Simulation summary

At the B2GP-PLYP-D3(BJ)//ωB97X-D3(BJ) level, gaseous WCl5(OH2)⁻ (triplet, anion of: aquapentachlorotungsten) (remark: the singlet is spin-contaminated, so the true gap is probably about twice this) shows an electronic energy of the singlet relative to the triplet of 0.34 eV.
At the PBE0-D3(BJ)//ωB97X-D3(BJ) level, gaseous Nb(SH)4⁻ (triplet, anion of: tetrakis(sulfanyl)niobium) (remark: the singlet is spin-contaminated, so the true gap may differ much; a ground state's spin is unsure) shows an electronic energy of the singlet relative to the triplet of 0.00 eV.
At the ωB97M-V//ωB97X-D3(BJ) level, gaseous MoCl5⁻ (triplet, anion of: molybdenum pentachloride) (remark: the singlet is spin-contaminated, so the true gap is probably about twice this) shows an electronic energy of the singlet relative to the triplet of 0.36 eV.
At the B2GP-PLYP-D3(BJ)//ωB97X-D3(BJ) level, gaseous RuMeCl2⁻ (triplet, anion of: dichloro(methyl)ruthenium) (remark: the singlet is spin-contaminated, so the true gap is probably about twice this) shows an electronic energy of the singlet relative to the triplet of 0.41 eV.
According to PBE0-D3(BJ)//ωB97X-D3(BJ), gaseous V(OiPr)3 (name: triisopropoxovanadium) (remark: the singlet is spin-contaminated, so the true gap may differ much) has an electronic energy of the singlet relative to the triplet of 0.32 eV.
According to ωB97M-V//ωB97X-D3(BJ), gaseous NiBr⁻ (triplet, anion of: nickel monobromide) (remark: the singlet is spin-contaminated, so the true gap is probably about twice this; a ground state's spin is unsure) has an electronic energy of the singlet relative to the triplet of 0.18 eV.
According to PBE0-D3(BJ)//ωB97X-D3(BJ), gaseous Ni(NH2)2 (name: diamidonickel) (remark: the singlet is spin-contaminated, so the true gap may differ much) has an electronic energy of the singlet relative to the triplet of 0.29 eV.
At the PBE0-D3(BJ)//ωB97X-D3(BJ) level, gaseous RhH (name: rhodium monohydride) (remark: the singlet is spin-contaminated, so the true gap may differ much) shows an electronic energy of the singlet relative to the triplet of 0.24 eV.
According to r2SCAN-D4//ωB97X-D3(BJ), gaseous FeI2(CO)3 (name: tricarbonyldiiodoiron) (remark: a ground state's spin is unsure) has an electronic energy of the singlet relative to the triplet of -0.29 eV and an electronic energy of the quintet relative to the triplet of 0.75 eV.
According to PBE0-D3(BJ)//ωB97X-D3(BJ), gaseous Cu(CO)2⁻ (triplet, anion of: dicarbonylcopper) (remark: the singlet is spin-contaminated, so the true gap is probably about twice this) has an electronic energy of the singlet relative to the triplet of 0.17 eV.
At the r2SCAN-D4//ωB97X-D3(BJ) level, gaseous Ir(NH3)⁻ (triplet, in loosely held pieces, anion of: ammineiridium) (remark: the singlet is spin-contaminated, so the true gap is probably about twice this) shows an electronic energy of the singlet relative to the triplet of 0.54 eV.
At the PBE0-D3(BJ)//ωB97X-D3(BJ) level, gaseous NiHF (name: fluorohydridonickel) (remark: the singlet is spin-contaminated, so the true gap is probably about twice this) shows an electronic energy of the singlet relative to the triplet of 0.60 eV.
At the r2SCAN-D4//ωB97X-D3(BJ) level, gaseous HfMe⁻ (triplet, anion of: methylhafnium) (remark: the singlet is spin-contaminated, so the true gap is probably about twice this; more diffuse functions might bind the anion more; the ion is at best metastable) shows an electronic energy of the singlet relative to the triplet of 0.12 eV.
At the ωB97M-V//ωB97X-D3(BJ) level, gaseous Ti(NEt2)2 (name: bis(diethylamido)titanium) (remark: the singlet is spin-contaminated, so the true gap is probably about twice this) shows an electronic energy of the singlet relative to the triplet of 0.28 eV.
At the B2GP-PLYP-D3(BJ)//ωB97X-D3(BJ) level, gaseous Ru(Me-amd)2 (name: bis(N,N'-dimethylacetamidinato)ruthenium) (remark: the singlet is spin-contaminated, so the true gap is probably about twice this) shows an electronic energy of the singlet relative to the triplet of 0.40 eV.
According to ωB97M-V//ωB97X-D3(BJ), gaseous NFCl⁻ (triplet, in loosely held pieces, anion of: chlorofluoronitrogen) (remark: a ground state's spin is unsure) has an electronic energy of the singlet relative to the triplet of 0.09 eV.
At the B2GP-PLYP-D3(BJ)//ωB97X-D3(BJ) level, gaseous WF2Cl⁻ (triplet, anion of: chlorodifluorotungsten) (remark: the singlet is spin-contaminated, so the true gap is probably about twice this) shows an electronic energy of the singlet relative to the triplet of 0.37 eV.
At the r2SCAN-D4//ωB97X-D3(BJ) level, gaseous Ru(dmae)2 (name: bis(2-dimethylaminoethoxo)ruthenium) (remark: the singlet is spin-contaminated, so the true gap may differ much; a ground state's spin is unsure) shows an electronic energy of the singlet relative to the triplet of 0.03 eV.
According to r2SCAN-D4//ωB97X-D3(BJ), gaseous SeO (name: selenium monoxide) (remark: the singlet is spin-contaminated, so the true gap is probably about twice this) has an electronic energy of the singlet relative to the triplet of 0.34 eV.
According to ωB97M-V//ωB97X-D3(BJ), gaseous RhOF2⁻ (triplet, anion of: difluorooxorhodium) (remark: the singlet is spin-contaminated, so the true gap is probably about twice this) has an electronic energy of the singlet relative to the triplet of 0.28 eV.
According to PBE0-D3(BJ)//ωB97X-D3(BJ), gaseous O2 (name: oxygen) (remark: the singlet is spin-contaminated, so the true gap is probably about twice this) has an electronic energy of the singlet relative to the triplet of 0.45 eV.
According to B2GP-PLYP-D3(BJ)//ωB97X-D3(BJ), gaseous Te(iPr)⁺ (triplet, cation of: isopropyltellurium) (remark: the singlet is spin-contaminated, so the true gap is probably about twice this) has an electronic energy of the singlet relative to the triplet of 0.38 eV.
According to PBE0-D3(BJ)//ωB97X-D3(BJ), gaseous ZrCpH2⁻ (triplet, anion of: (cyclopentadienyl)dihydridozirconium) (remark: the singlet is spin-contaminated, so the true gap may differ much) has an electronic energy of the singlet relative to the triplet of 0.20 eV.
At the PBE0-D3(BJ)//ωB97X-D3(BJ) level, gaseous Zr(MeCp)2 (name: bis(methylcyclopentadienyl)zirconium) (remark: the singlet is spin-contaminated, so the true gap is probably about twice this) shows an electronic energy of the singlet relative to the triplet of 0.15 eV.
At the r2SCAN-D4//ωB97X-D3(BJ) level, gaseous TiCl(NMe2) (name: chloro(dimethylamido)titanium) (remark: the singlet is spin-contaminated, so the true gap is probably about twice this) shows an electronic energy of the singlet relative to the triplet of 0.39 eV.
At the B2GP-PLYP-D3(BJ)//ωB97X-D3(BJ) level, gaseous TaMe2⁻ (triplet, anion of: dimethyltantalum) (remark: the singlet is spin-contaminated, so the true gap is probably about twice this; a ground state's spin is unsure; spin-contaminated) shows an electronic energy of the singlet relative to the triplet of 0.13 eV.
According to B2GP-PLYP-D3(BJ)//ωB97X-D3(BJ), gaseous RhOI2⁻ (triplet, anion of: diiodooxorhodium) (remark: the singlet is spin-contaminated, so the true gap is probably about twice this) has an electronic energy of the singlet relative to the triplet of 0.21 eV.
According to r2SCAN-D4//ωB97X-D3(BJ), gaseous Mo(NtBu)H⁺ (triplet, cation of: (tert-butylimido)hydridomolybdenum) (remark: the singlet is spin-contaminated, so the true gap is probably about twice this) has an electronic energy of the singlet relative to the triplet of 0.28 eV.
At the PBE0-D3(BJ)//ωB97X-D3(BJ) level, gaseous V(OH)4⁻ (triplet, anion of: tetrahydroxovanadium) (remark: the singlet is spin-contaminated, so the true gap is probably about twice this) shows an electronic energy of the singlet relative to the triplet of 0.52 eV.
According to B2GP-PLYP-D3(BJ)//ωB97X-D3(BJ), gaseous IrF3 (name: iridium trifluoride) (remark: the singlet is spin-contaminated, so the true gap is probably about twice this) has an electronic energy of the singlet relative to the triplet of 0.39 eV.
According to r2SCAN-D4//ωB97X-D3(BJ), gaseous Ru(OAc)2 (name: bis(acetato)ruthenium) (remark: the singlet is spin-contaminated, so the true gap is probably about twice this) has an electronic energy of the singlet relative to the triplet of 0.35 eV.